Computed values

Compound, Space group, Functional, Result
LuCrO4, I41/a, r2SCAN+U, bulk modulus 166 GPa
Fe₁₃Ag₃, "P4/mmm, tetragonal", r²SCAN, magnetic moment 2.26 μB/atom
TlPdSe(100) surface, "C2/m, monoclinic", r²SCAN, adsorption energy of C by r2SCAN 5.404 eV
SbSe₂(312̄) surface, "C2/m, monoclinic", r2SCAN+D4, surface energy 0.34 J/m2